DFT results

1. orthorhombic HfTaO₄ [Cmmm]: MACE-MPA-0 (machine-learned potential) atomic volume 12.4 Å³ per atom
2. YAlSi2O7 [C2]: PBE mean distance between the aluminum site and the 6 closest atoms 1.958 angstrom
3. orthorhombic Hf₂Zr₂CN₃ [Imm2], ε_biax = +2% in the (010) plane, all other strains zero: PBEsol electronic density of states near the Fermi level (within about 0.2 eV) 0.274 states/eV per atom, strain energy per atom 18.73 meV atom⁻¹, mean biaxial stress (tension positive) 12.22 GPa
4. tetragonal Pb₂HfSnO₆ [P4/mmm], in the Pb₂TiSnO₆ lattice: r²SCAN computed smallest direct gap 3.072 eV
5. Sc5CoSb3 [P63/mcm]: LDA (remark: doubtful: it includes the strain energy of another functional's geometry) heat of formation -0.81 eV atom⁻¹
6. Cs4HfGeCl12 [R-3m]: PET-OMat-S (machine-learned potential) bulk modulus B 9 GPa
7. cubic Rb₂SeBr₆ [Fm3̄m], in the K₂SeBr₆ lattice: PBEsol mean NN distance 2.808 angstrom, mean distance between the rubidium site and the 12 closest atoms 3.660 angstrom
8. monoclinic Au₂PbS₃ [Cc], +1% [010] uniaxial strain: HSE06@PBE computed band gap 0.81 eV
9. trigonal Cd₃SSe₂ [P3̄m1]: LDA frequency of the lowest Γ-point optical mode (negative values denote imaginary frequencies) 48.33 1/cm
10. trigonal Ge₅C₃ [P3m1]: optB86b-vdW (remark: doubtful: it includes the strain energy of another functional's geometry) heat of formation 1.09 eV atom⁻¹
11. monoclinic Si₈C₇Ge [Pm]: PET-OMAD-S (machine-learned potential) bulk modulus B 184 GPa
12. hexagonal YGa₂ [P6/mmm], -3% [0001] uniaxial strain: PBEsol (remark: doubtful: two programs disagree under PBEsol) frequency of the lowest Γ-point optical mode (negative values denote imaginary frequencies) 48.45 1/cm
13. cubic MnFeNi₆ [Fm3̄m], biaxial ε∥ = -2.25%, (001) plane: MEAM (force field) strain energy per atom 8.277 meV atom⁻¹, mean biaxial stress (tension positive) -5.440 GPa
14. monoclinic SnGeSiO₆ [P2]: r2SCAN0 computed band gap 5.66 eV
15. Cd2SO4 [P2/c]: HSE06@PBE computed smallest direct gap 3.281 eV
16. monoclinic Ti₅Pt₃Si₈ [Pm]: r²SCAN heat of formation -0.60 eV atom⁻¹
17. orthorhombic ordered Ge₀.₈₇₅Si₀.₁₂₅ [Amm2], +2.25% shear deformation between [001] and [100]: PBE (remark: without LO-TO splitting) top zone-centre optical mode 370 1/cm
18. ZrSiTe [P4/nmm], -3% uniaxial strain along [110]: PET-OMAD-S+D3(BJ) (machine-learned potential) strain energy per atom 9.615 meV atom⁻¹, σ_uniaxial (tensile > 0) -4.584 GPa
19. rhombohedral ScBi₂FeO₆ [R3], biaxial ε∥ = +3%, (0001) plane: PBE net magnetic moment μ 0.50 μ_B/atom
20. cubic Sr₂AlBiO₆ [Fm3̄m]: PBE (remark: doubtful: it includes the strain energy of another functional's geometry) heat of formation -2.21 eV atom⁻¹
21. cubic Ba2BiTaO6 [Fm-3m], -0.75% uniaxial strain along [001]: PBE conduction-band effective mass 0.68 m_0
22. SnSi3O8 [Pmm2], +1% uniaxial strain along [001]: PET-MAD-S 1.6 (machine-learned potential) strain energy per atom 1.380 meV atom⁻¹, σ_uniaxial (tensile > 0) 5.008 GPa
23. HfSi3C2Ge2 [P3m1]: SCAN electronic density of states near the Fermi level (within about 0.2 eV) 0.260 states/eV per atom
24. orthorhombic Ag₅NiSn₂ [Pmm2]: SevenNet-l3i5 (machine-learned potential) atomic volume 18.3 Å³ per atom